With r2SCAN-D4/SMD//B3LYP-D4, we obtain for the aqueous cleavage of the Si-O bond of Si(OSiH3)(OH)2-OSiH3 (a cluster model of SiO2) by HF with H3O⁺ (3 further explicit waters, etchant at 1 mol/L, its parts already together, associative path) (remark: this method missed its lab check; the change with temperature is unreliable) a log10 of the Eyring rate per bond in s⁻¹ (80 °C, 1 mol/L of preassociated etchant) of 1.6.

Calculations on an O atom (neighbours Ga at 1.84 Å (which has 4 O), Zn at 2.04 Å (5 O), In at 2.13 Å (6 O)) in amorphous InGaZnO4 (defect-free, quenched sample 8, 1 eV broadening, energy scale calibrated to ZnO's measured peak) with LAK with a full core hole on r2SCAN geometries (remark: not checked against measurements; a learned potential made the glass) yield a peak cross-section of the O K-edge absorption (1st of 2 peaks) of 1.05 Mb and a peak cross-section of the O K-edge absorption (2nd of 2 peaks) of 0.67 Mb.

Calculations on a C atom (bonded to 2 H, C and Ga; one of 3 alike) of intact adsorbed GaEt3 on adsorbate-free Cu(111) (coverage = 1.14/nm2) with r2SCAN on r2SCAN+rVV10 geometries yield a Bader charge of C (ground state) of -0.38 e, a Bader charge of C (with the core hole, counting its charge) of -1.16 e, an adsorbate's gain of Bader electrons with the core hole (which overstates the charge transfer) of 0.51 and a range of the initial-state C 1s shifts over the like atoms (highest less lowest) of 0.08 eV.

Calculations on a two-layer vdW heterostructure stacked AbA CbC with MoSe₂ beneath WSSe (Se-W-S from the bottom) (site order bottom to top, uppercase = anion, coherently strained layers) with r2SCAN+rVV10 (remark: not checked against measurements) yield a valence band maximum relative to the vacuum above (at Γ) of -5.872 eV, a share of the valence band maximum on layer 1 from the bottom of 14 %, a share of the valence band maximum on layer 2 from the bottom of 86 %, a conduction band minimum relative to the vacuum above (at 0.55 of the way from Γ to K) of -4.528 eV, a share of the conduction band minimum on layer 1 from the bottom of 87 % and a share of the conduction band minimum on layer 2 from the bottom of 13 %.

Calculations on the P-H pair (P_N–Hᵢ) in GaN (charge 0, spin 1/2, about Cs symmetry, nucleus: Ga with 4 N at 1.95 to 1.97 Å and 1 H at 2.22 Å, 2.22 Å from the atom with the most spin, mean of 2 alike) with r2SCAN on HSE06 geometries (remark: this charge is never the stable one) yield a quadrupole coupling eQVzz/h of ⁶⁹Ga of 4.75 MHz and a net spin on the atom (in its Voronoi cell) of 0.007 electrons.

With rev-vdW-DF2, we obtain for the band of the antisymmetric Si-O stretch of O bonded to C and Si (mixed with the skeletal bend at Si bonded to C and three O; one mode per cell) at the reacting site after the step O-H* + Si(nPr)(OMe)3 → O-Si(nPr)(OMe)2* + MeOH on α-cristobalite SiO₂(101) surface with 4.9 single silanol groups per nm² (simulation cell of 1.6 nm²) (remark: not checked against measurements; the product may have lower forms) an infrared intensity (per cell, field normal to the surface) of 0.8 km/mol.

With rev-vdW-DF2 with HSE06 band edges, we obtain for substitutional Al on the Ti site in tetragonal BaTiO₃ (P4mm) (μi = μi(pure element) for every species) (remark: the perfect host is probably unstable at 0 K; not checked against measurements) a formation energy with Fermi level in mid gap of 2.15 eV and a most stable charge with Fermi level in mid gap of -1 e.

Calculations on free-standing wz-AlN(0001) (bulk space group P6_3mc, thickness of 10 cation layers) (2×2 cell, with 1 × (N³⁻ added on the positive face and N³⁻ taken off on the negative face) per 33 Å² cell) with r2SCAN+rVV10 (remark: not checked against measurements) yield a mean cation Bader charge in cation layer 7 (counted from the polarization's positive face) of 2.42 e, a mean cation Bader charge in cation layer 8 (counted from the polarization's positive face) of 2.42 e, a mean cation Bader charge in cation layer 9 (counted from the polarization's positive face) of 2.42 e and a mean cation Bader charge in cation layer 10 (counted from the polarization's positive face) of 2.29 e.

Calculations on the reaction HCl(g) → HCl(surface, split or whole) on Si0.5Ge0.5(100)-(2×1), with one H on each dimer atom, after adsorbing 1.6 HCl per nm² (1.23 nm² cell) with r2SCAN+rVV10 (remark: this method missed its lab check on metals; a rebuilt layer, which a real surface needn't reach; one random arrangement of the alloy) yield a mean reaction energy (from zero up to this coverage) of -0.97 eV and a mean reaction energy (from 0.8 per nm² up to this coverage) of -0.96 eV.

Calculations on dissociative ionization of gaseous SiHFClI into SiHFI + Cl⁺ + 2 e⁻ by electron impact with B2GP-PLYP-D3(BJ)//ωB97X-D3(BJ) (remark: not checked against measurements) yield a thermochemical threshold energy at 0 K of 17.55 eV.

With ωB97M-V//ωB97X-D3(BJ), we obtain for gaseous V(OMe)2 (name: dimethoxovanadium) a change in the cation's energy on relaxing from the neutral's geometry of -0.20 eV and a change in the anion's energy on relaxing from the neutral's geometry of -0.02 eV.

With CCSD(T)//PBE0-D3(BJ), we obtain for the gas-phase reaction SnI4 + H2S → SnI3(SH) + HI (remark: not checked against measurements; the barrier from the reactants' complex may be much higher) an activation enthalpy at 298 K (one step, from separated reactants) of 103.2 kJ/mol.